First-principles data

When cubic IrRu7 in Fm-3m is calculated with DFT-PBEsol, the ΔEf is 0.1 eV per atom.

When monoclinic TaNO in C2/m is calculated with DFT-r2SCAN, the shortest O–X distance (X in the first shell) is 1.914 Å and the distance from oxygen to the furthest atom in its first coordination sphere is 1.978 Å.